Calculated properties

[r2SCAN] a-Si40N40O20 (at.%), point defect Hf(Si), mean over sites, Fermi level at the valence band's top, against hcp Hf and Si (remark: the same calculation in HSE06 failed its lab check in oxides; a learned potential made the glass): defect formation energy (q = +1) = -0.68 eV, defect formation energy (q = 0) = -0.77 eV, defect formation energy (q = -1) = 2.37 eV
[HSE06] a-La20Al20O60 (at.%), point defect N(O), mean over sites, Fermi level at the valence band's top, against N2 molecules and O2 molecules (remark: this method failed its lab check; a learned potential made the glass): defect formation energy (q = +1) = 3.54 eV, defect formation energy (q = 0) = 5.47 eV, defect formation energy (q = -1) = 7.45 eV
[r2SCAN] a-Ta28.57O71.43 (at.%), point defect Fe(Ta), mean over sites, Fermi level at the valence band's top, against bcc Fe and bcc Ta (remark: the same calculation in HSE06 failed its lab check; a learned potential made the glass): defect formation energy (q = 0) = 7.55 eV, defect formation energy (q = -1) = 8.36 eV, defect formation energy (q = -2) = 9.78 eV, defect formation energy (q = -3) = 13.05 eV, defect formation energy (q = -4) = 16.98 eV
[r2SCAN] a-O-In-Ga-Zn (14.3 at.% In, 14.3 at.% Ga and 14.3 at.% Zn, balance O), lead substitutional on gallium, averaged over sites, Fermi level at the valence band maximum, referenced to fcc Pb and alpha-Ga (remark: the same calculation in HSE06 failed its lab check; a learned potential made the glass): defect formation energy (q = +1) = 2.39 eV, defect formation energy (q = 0) = 3.61 eV, defect formation energy (q = -1) = 4.53 eV